Simulation summary

amorphous HfO2 with 6.7 OH per nm², surface Hf atom (bonded to 6 O, and to O of the adsorbate; 3.2 Å below the adsorbate-free surface's top heavy atom) beside reacted HCOOH (split into CHO2 (on Hf) and H (on O)), coverage 0.84 per nm² by r2SCAN+rVV10 (remark: one small patch, and a learned potential made the glass; other products may be lower) → shortest bond length Hf-O 2.02 Å, longest bond length Hf-O 2.28 Å, bond length Hf-O (to the adsorbate) 2.23 Å